Al7P2AsSb4 (R3m) by PET-OMAD-S (machine-learned potential) → B_0 59 GPa
C2H7N3S2 (P-1) by rVV10 → lowest zone-center optical phonon frequency (negative if imaginary) 61.59 cm^-1
barium calcium silver oxide BaCa2Ag3O6 (C2/m, No. 12), lattice fixed to that of BaSr2Ag3O6 by DFT-LDA → mean density of states in a window of roughly ±0.4 eV centred on E_F 0.184 states/eV per atom
Cr3As2O8 (P-1, No. 2) by evGW@r²SCAN (remark: not the ground state) → computed band-gap energy 4.20 eV
Pb2SeTe (Pmn21) by SCAN (remark: doubtful: it includes the strain energy of another functional's geometry) → formation enthalpy -0.49 eV per atom
AuCuZn2 intermetallic (Pmmn, No. 59), (001) in-plane biaxial strain of -2.4% by r2SCAN meta-GGA → mean density of states in a window of roughly ±0.2 eV centred on E_F 0.277 states/eV per atom
Ti2TaNbRu2Al10 (I4/mmm, No. 139) by HSE06 hybrid DFT → computed band-gap energy 0.00 eV
cesium lead telluride Cs2PbTe2 (Ibam, No. 72), (001) in-plane biaxial strain of -2.4% by r2SCAN meta-GGA → computed band-gap energy 1.96 eV
yttrium scandium gallium selenide Y3ScGa2Se6 (Cm, No. 8), (100)-plane biaxial strain: +1.6%, cell clamped out of plane by HISS → computed band-gap energy 0.00 eV
InTe-I, (100)-plane biaxial strain: -2.4%, cell clamped out of plane by DFT (PBEsol) → E(ε) − E(0) 8.626 meV per atom, mean in-plane stress (negative in compression) -2.003 GPa
strontium calcium antimonide SrCaSb (I4/mmm, No. 139) by HSE06 hybrid DFT → computed direct band gap 0.781 eV
Ti5Co2 intermetallic (C2/c, No. 15) by PET-OMat-S (machine-learned potential) → formation enthalpy -0.19 eV per atom